DFT results

Within r2SCAN+rVV10, PtO₂ (R3̄m) is found to have a layer exfoliation energy of 13.5 meV/Å^2, an exfoliation energy of 38 meV/atom and an interlayer binding energy for an energetically more favourable stacking of 30.0 meV/Å^2. NaNpCl₆ (C2/m) was studied in r2SCAN+rVV10, where its layer exfoliation energy equals 12.0 meV/Å^2, its exfoliation energy equals 63 meV/atom and its monolayer ionization potential equals 7.41 eV. Within r2SCAN+rVV10, Ge₄Sb₂Te₇ (R3̄m) is found to have a layer exfoliation energy of 20.3 meV/Å^2, an exfoliation energy of 24 meV/atom, a monolayer ionization potential of 4.66 eV and an electron affinity of the monolayer of 4.13 eV. Within r2SCAN+rVV10, Nb2PtSe4S2 (C2/m) is found to have a layer exfoliation energy of 23.6 meV/Å^2, an exfoliation energy of 82 meV/atom, a Fermi-level DOS of the isolated layer of 0.15 per eV per atom, a band overlap energy of an isolated layer of 0.70 eV and a Φ_monolayer of 5.40 eV. Within r2SCAN+rVV10, Nb₃Br₈ (R3̄m) is found to have a layer exfoliation energy of 16.7 meV/Å^2, an exfoliation energy of 66 meV/atom, a ΔV_vac across the monolayer of 0.05 eV and a net magnetic moment of the monolayer of 1 μB per formula unit. TaVSe4 (C2/m) was studied in r2SCAN+rVV10, where its layer exfoliation energy equals 22.4 meV/Å^2, its exfoliation energy equals 79 meV/atom, its Fermi-level DOS of the isolated layer equals 0.17 per eV per atom, its band overlap energy of an isolated layer equals 0.12 eV and its Φ_monolayer equals 5.41 eV. Within r2SCAN+rVV10, CaBi₂F₁₂ (P1̄) is found to have a layer exfoliation energy of 19.1 meV/Å^2, an exfoliation energy of 33 meV/atom and a monolayer ionization potential of 11.13 eV. Ba₆IrO₂ (C2/c) was studied in r2SCAN+rVV10, where its layer exfoliation energy equals 29.7 meV/Å^2, its exfoliation energy equals 171 meV/atom, its Fermi-level DOS of the isolated layer equals 0.84 per eV per atom, its Φ_monolayer equals 2.45 eV and its layer thickness between outermost atomic planes equals 3.46 Å. Mg2Ga2Se2S3 (P-3m1) was studied in r2SCAN+rVV10, where its layer exfoliation energy equals 15.9 meV/Å^2, its exfoliation energy equals 22 meV/atom, its monolayer ionization potential equals 5.74 eV, its electron affinity of the monolayer equals 3.53 eV and its layer thickness between outermost atomic planes equals 12.22 Å. Within r2SCAN+rVV10, AgC₅O₃NH₄S (C2) is found to have a layer exfoliation energy of 28.8 meV/Å^2, an exfoliation energy of 89 meV/atom, a monolayer ionization potential of 4.87 eV, an electron affinity of the monolayer of 3.35 eV and a layer thickness between outermost atomic planes of 3.84 Å. Within r2SCAN+rVV10, NbIrTe₄ (Pmn2₁) is found to have a layer exfoliation energy of 23.5 meV/Å^2, an exfoliation energy of 94 meV/atom, a Φ_monolayer of 4.65 eV, a layer thickness between outermost atomic planes of 4.01 Å and a stacking period per layer in the parent crystal of 6.67 Å. TiSbS₄ (C2/m) was studied in r2SCAN+rVV10, where its layer exfoliation energy equals 17.7 meV/Å^2, its exfoliation energy equals 66 meV/atom, its Fermi-level DOS of the isolated layer equals 0.40 per eV per atom, its Φ_monolayer equals 5.93 eV and its layer thickness between outermost atomic planes equals 2.90 Å. Within r2SCAN+rVV10, Sb₃O₂F₅ (P2/c) is found to have a layer exfoliation energy of 29.0 meV/Å^2, an exfoliation energy of 81 meV/atom and an exfoliation energy without layer relaxation of 40.9 meV/Å^2. Within r2SCAN+rVV10, BaSrZn₃ (Cmcm) is found to have a layer exfoliation energy of 36.6 meV/Å^2, an exfoliation energy of 71 meV/atom, a Fermi-level DOS of the isolated layer of 0.80 per eV per atom, a Φ_monolayer of 2.47 eV and a layer thickness between outermost atomic planes of 11.97 Å. Within r2SCAN+rVV10, Tl₂AgBr₂Cl (Cmc2₁) is found to have a layer exfoliation energy of 18.1 meV/Å^2, an exfoliation energy of 62 meV/atom and an interlayer binding energy for an energetically more favourable stacking of 20.6 meV/Å^2. CuVO(SeO₃)₂ (P2₁/c) was studied in r2SCAN+rVV10, where its layer exfoliation energy equals 22.7 meV/Å^2, its exfoliation energy equals 38 meV/atom, its monolayer ionization potential equals 5.14 eV and its electron affinity of the monolayer equals 4.72 eV.